Calculated properties

PBEsol predicts that monoclinic As<sub>3</sub>Ga<sub>3</sub>InSb (Cm) has a ΔE<sub>f</sub> of -0.22 eV/atom.

PBE gives Nb substituting for Co in Co (Fm-3m) (1 in 27) (remark: doubtful) a substitution energy of 0.33 eV.

HSE06@PBE predicts that the (100) surface of tetragonal BrO<sub>2</sub>PbSb (I4mm) (7.9 Å thick layer) has an electron affinity of 3.35 eV.

MACE-MPA-0 (machine-learned potential) gives monoclinic C<sub>3</sub>Li<sub>2</sub>N<sub>3</sub>NaO<sub>3</sub> (Cm) a bulk modulus K of 26 GPa.

PBE predicts that CsCl-type ClK has a unit-cell parameter a of 3.835 Å, a density of 2.194 g cm⁻³, a ⟨d<sub>NN</sub>⟩ of 3.321 Å and a minimum nearest-neighbour distance of 3.321 Å. When ClK (sylvine, Fm-3m) is measured, the density is 1984 kg/m³.

PBEsol gives Pb<sub>Mo</sub> in monoclinic Al<sub>6</sub>MoTi (C2/m) (1 out of 6) a substitution energy of 4.13 eV.

revPBE predicts that VCr3Te6 (R-3) has an average DOS within approximately ±0.4 eV of the Fermi level of 0.379 states/eV per atom, a spin polarisation in the vicinity of the Fermi level of 63.49 % and a maximum spin magnetic moment on a single atom of 2.911 μB.

PBE gives the (10-10) surface of hexagonal MoN (P6<sub>3</sub>/mmc) (12.4 Å thick layer) a specific surface energy of 1.95 J m⁻².

PBE predicts that neutral O<sub>i</sub> in rhombohedral Cu<sub>3</sub>InO<sub>2</sub> (R-3m) (supercell size: 24 atoms, reference: pure elements) has a formation energy E<sub>f</sub> of -0.86 eV.

SevenNet-l3i5 (machine-learned potential) predicts that the (110) surface of zinc-blende BiTl (12.4 Å thick layer) has a specific surface energy of 0.18 J m⁻².

PBE predicts that monoclinic Al<sub>5</sub>CuNi<sub>4</sub> (C2/m) has an average DOS within approximately ±0.4 eV of the Fermi level of 0.392 states/eV per atom and a ΔE<sub>mix</sub> vs. C2/m AlCu and C2/m AlNi of -25.33 meV atom⁻¹.

PBE predicts that tetragonal Al<sub>2</sub>CoPt (P4/mmm) has an average DOS within approximately ±0.2 eV of the Fermi level of 0.332 states/eV per atom, a mean Fermi velocity ⟨v<sub>F</sub>⟩ of 6.674 10⁵ m/s, a spin polarisation in the vicinity of the Fermi level of 22.69 %, a Hill shear modulus of 66.73 GPa, a Hill-averaged Young's modulus of 178.0 GPa and a C<sub>11</sub> of 213.9 GPa.